one-shot HSE06 on r²SCAN+rVV10 orbitals and geometries run on isolated slab with 6 metal-atom layers built from bulk P21/c Hf0.5Zr0.5O2 in the (-111) orientation, Hf and Zr in alternate planes, bare, doped with 1 Ca for Hf and 1 O vacancy per 44 Å² cell, dopants in the outermost cation layer (remark: the same calculation in r2SCAN+rVV10 missed its lab check) finished: E_seg of Ca from mid-film, negative = favorable = -2.056 eV per Ca